crystal	system	method	remark	result
second transition state in the aqueous cleavage of the Si-C bond of Si(OH)3-CH2SiH3 (a cluster model of SiC or SiCO) by OH⁻ with N(CH3)4⁺	3 further explicit waters, etchant at 1 mol/L, its parts already together, associative path; at this point: Si-C breaks and H transfer	ωB97M-V/SMD//B3LYP-D4	-	Wiberg bond index of the Si–C bond to the leaving group 0.17; IAO atomic charge at the Si centre 1.89 e; intrinsic atomic orbital (IAO) charge of the departing carbon -1.23 e
SiMe2Cl2 adsorbed on α-cristobalite SiO2(101) with 2.4 OSiMe3 and 2.4 OH per nm²	coverage 0.61 per nm², intact	HSE06-D3//r2SCAN+rVV10	not checked against measurements; one of several forms of this termination	binding energy to the surface (negative if bound) -0.50 eV
corundum (Al2O3)	carbon substituting for oxygen, charge state +4, off-site C (interstitial–vacancy-like), free-carrier scattering neglected, defect concentration 1×10²⁰ cm⁻³, directionally averaged	PBEsol (partly with r2SCAN force constants) + T-matrix and Boltzmann transport	the same calculation in r2SCAN missed its lab check on dopants that give free carriers; the defect's scattering is probably a little low	300 K lattice thermal conductivity with phonon MFPs boundary-limited to 20 nm 8.92 W m-1 K-1; 300 K lattice thermal conductivity with phonon MFPs boundary-limited to 100 nm 13.3 W m-1 K-1; 300 K lattice thermal conductivity with phonon MFPs boundary-limited to 1000 nm 19.4 W m-1 K-1
amorphous oxide of In and Zn in the atomic ratio 1:3	Zn atom (bonded to 4 O; 3.63 Å from the defect) at interstitial H (charge -1; as a hydroxyl; nearest metals Zn at 2.2 Å, Zn at 2.4 Å, Zn at 2.4 Å, Zn at 2.4 Å and Zn at 2.4 Å)	r²SCAN	such values missed their lab check; a learned potential made the glass; it may ionize in a larger cell; metals trap two of the electrons, and in HSE06 such forms are almost never as stable as charge +1	C_Q (e²qQ/h) of ⁶⁷Zn 16.2 MHz; asymmetry parameter of the nuclear quadrupole interaction 0.65